DFT results

| Crystal | Method | Remark | Result |
|---|---|---|---|
| Y monomer on Pd(111) | RPBE | the same calculation in r2SCAN+rVV10 missed its lab check on barriers; the slab's magnetism may be an artefact | minimum activation energy for surface diffusion by hopping 0.091 eV |
| single adatom of Zn on a one-layer-thick MoSe2 sheet | HSE06//r²SCAN+rVV10 | the same calculation in r2SCAN+rVV10 missed its lab check on barriers | minimum activation energy for surface diffusion by hopping 0.006 eV |
| Mg monomer on Nb(110) | r²SCAN+rVV10 | this method missed its lab check on barriers | minimum activation energy for surface diffusion by hopping 0.070 eV |
| single osmium atom supported on bare α-Al2O3(0001) | rev-vdW-DF2 | the same calculation in r2SCAN+rVV10 missed its lab check on barriers | minimum activation energy for surface diffusion by hopping 0.431 eV |
| single nitrogen adatom on a bare InAs(110) surface | HSE06//r²SCAN+rVV10 | the same calculation in r2SCAN+rVV10 missed its lab check on barriers; the adatom is metastable, as it's lower once it enters or rearranges the surface; it may sink or react before it hops | minimum activation energy for surface diffusion by hopping 1.158 eV |
| isolated H adatom on a 1T-ZrS2 monolayer | r²SCAN+rVV10 | this method missed its lab check on barriers; may depend on the cell and k-mesh | minimum activation energy for surface diffusion by hopping 0.623 eV |
| one cobalt adatom on a 1×1 commensurate iridium overlayer two atomic layers thick on Rh(111) | RPBE | not checked against measurements; the added element's arrangement is assumed | minimum activation energy for surface diffusion by hopping 0.209 eV |
| single W adatom on a 1-ML pseudomorphic Ir overlayer on Cu(111) | RPBE | not checked against measurements; the adatom is metastable, as it's lower once it enters or rearranges the surface; the adatom is partly embedded, or the surface buckles under it; the added element's arrangement is assumed | minimum activation energy for surface diffusion by hopping 0.524 eV |
| Ge monomer on Al(110) | RPBE | the same calculation in r2SCAN+rVV10 missed its lab check on barriers | minimum activation energy for surface diffusion by hopping 0.658 eV; second-lowest directional hopping barrier for surface diffusion 0.720 eV; adatom–surface atom exchange barrier, Eex 0.795 eV |
| a single W adatom on Ag(111) under 1.5% of biaxial compression | DFT (PBEsol) | not checked against measurements | minimum activation energy for surface diffusion by hopping 0.031 eV |
| a single Sn adatom on diamond(111), with one H on each top C atom | HSE06//r²SCAN+rVV10 | the same calculation in r2SCAN+rVV10 missed its lab check on barriers | minimum activation energy for surface diffusion by hopping 0.024 eV |
| a single Mn adatom on Ni(100) | r²SCAN+rVV10 | this method missed its lab check on barriers | minimum activation energy for surface diffusion by hopping 0.510 eV |
| Os monomer on Ir(100) | RPBE | the same calculation in r2SCAN+rVV10 missed its lab check on barriers | minimum activation energy for surface diffusion by hopping 1.291 eV; adatom–surface atom exchange barrier, Eex 0.494 eV |
| single adatom of Ir on a one-layer-thick MoS2 sheet | rev-vdW-DF2 | the same calculation in r2SCAN+rVV10 missed its lab check on barriers | minimum activation energy for surface diffusion by hopping 1.058 eV |
| Pd monomer on Ti(0001) | r²SCAN+rVV10 | this method missed its lab check on barriers | minimum activation energy for surface diffusion by hopping 0.150 eV |
| single manganese adatom on a bare NiAl(110) surface | rev-vdW-DF2 | the same calculation in r2SCAN+rVV10 missed its lab check on barriers | minimum activation energy for surface diffusion by hopping 0.423 eV; second-lowest directional hopping barrier for surface diffusion 0.524 eV |
| Hf monomer on Os(0001) | DFT (PBEsol) | the same calculation in r2SCAN+rVV10 missed its lab check on barriers | minimum activation energy for surface diffusion by hopping 0.441 eV |
| a single Bi adatom on Si(100)-(2×1), with one Cl on each dimer atom | rev-vdW-DF2 | the same calculation in r2SCAN+rVV10 missed its lab check on barriers; the adatom is metastable, as it's lower once it enters or rearranges the surface | minimum activation energy for surface diffusion by hopping 0.032 eV; second-lowest directional hopping barrier for surface diffusion 0.050 eV |
| single adatom of Cl on a one-layer-thick MoTe2 sheet | DFT (PBEsol) | the same calculation in r2SCAN+rVV10 missed its lab check on barriers | minimum activation energy for surface diffusion by hopping 0.047 eV |
| isolated Ge atom adsorbed on bare α-SiO2(0001) terminated by Si–O–Si siloxane bridges | r²SCAN+rVV10 | this method missed its lab check on barriers; the search for paths was incomplete; a saddle lies slightly off the traced path | minimum activation energy for surface diffusion by hopping 0.179 eV; second-lowest directional hopping barrier for surface diffusion 0.191 eV |
| a single Os adatom on Ru(10-10) | RPBE | the same calculation in r2SCAN+rVV10 missed its lab check on barriers; functionals disagree on its spin; the slab's magnetism may be an artefact | minimum activation energy for surface diffusion by hopping 0.564 eV; second-lowest directional hopping barrier for surface diffusion 1.095 eV; adatom–surface atom exchange barrier, Eex 1.498 eV |
| isolated Ir atom adsorbed on 1L-WSe2 at +3% biaxial strain | rev-vdW-DF2 | the same calculation in r2SCAN+rVV10 missed its lab check on barriers | minimum activation energy for surface diffusion by hopping 1.290 eV |
| isolated H adatom on a 1T-SnS2 monolayer | HSE06//r²SCAN+rVV10 | the same calculation in r2SCAN+rVV10 missed its lab check on barriers; the program warned about an electronic state; may depend on the cell and k-mesh | minimum activation energy for surface diffusion by hopping 0.440 eV |
| single indium adatom on a bare RuAl(110) surface | r²SCAN+rVV10 | this method missed its lab check on barriers; the program warned about an electronic state; the slab's magnetism may be an artefact | minimum activation energy for surface diffusion by hopping 0.379 eV; second-lowest directional hopping barrier for surface diffusion 0.670 eV |